Simulation summary

Sc2RuAgC [P4/mmm] by LAK → formation energy from the elements -0.4 eV/atom
ScNiGe [P63mc] by SG4 → atomic volume 15 Å³/atom
CoAlGe [P4/nmm], +1% biaxial strain in the (110) plane by DFT-LDA → near-Fermi-level density of states (DOS, window half-width ≈ 0.2 eV) 0.546 states/eV per atom, spin polarisation of the electronic states near the Fermi level 9.75 %, largest atomic spin magnetic moment 0.378 μ_B
SrH2PbO2BrCl [Cm], uniaxial strain ε = +2% along [100] by DFT (r2SCAN) → atomic volume 19 Å³/atom
Rb2AlGaSiGe [Cm] by DFT (PBEsol) → bulk modulus K 32 GPa
ZnN2F2 [C2/m] by PBEsol+D3 (remark: doubtful: the cell isn't fully relaxed) → lowest zone-center optical phonon frequency (negative if imaginary) 70.82 cm-1
Zn4Se3Te [Cm] by DFT (PBEsol) → transverse acoustic velocity vT in polycrystalline form 2.200 km/s, Debye temperature ΘD from the average sound velocity 254.9 K
Rb5KSOTe [P4mm] by SevenNet-l3i5 (machine-learned potential) → bulk modulus K 12 GPa
Ga2Al2As3Sb [C2] by PET-OMAD-S (machine-learned potential) (remark: without LO-TO splitting) → maximum zone-center phonon frequency (no LO-TO splitting) 341 cm-1
CsBrF2 [P6_3/mmc] by PET-MAD-S 1.6 (machine-learned potential) → elastic constant C11 23.21 GPa, elastic constant C12 14.74 GPa, elastic constant C13 12.58 GPa, elastic constant C33 13.37 GPa, elastic constant C44 -2.35 GPa
CsCd2GaSe4 [I-42m] by r²SCAN+D4 → electron band mass 0.09 mₑ
GaAl2P3 [Cmc2_1] by LMBJ → calculated smallest direct gap 2.570 eV
Pd8NiPt [Cmmm] by DFT (r2SCAN) (remark: doubtful) → atomic volume 15 Å³/atom
Zn2Si2PAs3 [C2], (001) in-plane biaxial strain of +1% by DFT (PBEsol) (remark: without LO-TO splitting) → maximum zone-center phonon frequency (no LO-TO splitting) 441 cm-1
Ba2SiTe4 [P21/m] by DD-PBE0 → calculated electronic band gap 2.1 eV
delta-Pd2Al3 [P-3m1], under 1.5 GPa pressure by MEAM (force field) (remark: without LO-TO splitting) → maximum zone-center phonon frequency (no LO-TO splitting) 329 cm-1
LaCuOS [P4/nmm] by DFT-LDA (remark: doubtful: it includes the strain energy of another functional's geometry) → formation energy from the elements -2.3 eV/atom
ZnTi2Mo [P4/mmm] by PET-OMat-S (machine-learned potential) → elastic constant C44 18.43 GPa, Poisson's ratio from the Hill-averaged bulk and shear moduli 0.383, polycrystalline longitudinal elastic wave velocity vl 4.934 km/s, transverse acoustic velocity vT in polycrystalline form 2.147 km/s, Debye temperature ΘD from the average sound velocity 287.0 K
HgCd3S3Se [R3m] by hybrid DFT (HSE06) → calculated electronic band gap 1.2 eV
Zr4IrGa [I422] by MS-PBEl → atomic volume 20 Å³/atom
Y2CuAgSe4 [Cm] by DFT (r2SCAN) → hole effective mass (harmonic mean over directions) 0.521 mₑ, highest zone-center phonon frequency of the computed cell 216.6 cm-1, energy of mixing ΔE_mix (reference states: YCuSe2 and YAgSe2, both in space group C2/m) 23.20 meV atom⁻¹
CdZn3STe3 [R3m] by Stillinger-Weber (force field) → Voigt–Reuss–Hill shear modulus 25.70 GPa, isotropic Young's modulus in the Voigt–Reuss–Hill (VRH) scheme 67.83 GPa, elastic constant C11 108.2 GPa, elastic constant C12 51.72 GPa, elastic constant C13 39.17 GPa, elastic constant C33 91.51 GPa
CoGe [Pnma], (010) in-plane biaxial strain of -2% by DFT (r2SCAN) → atomic volume 13 Å³/atom
SnP [Cm] by r²SCAN+rVV10 → atomic volume 27 Å³/atom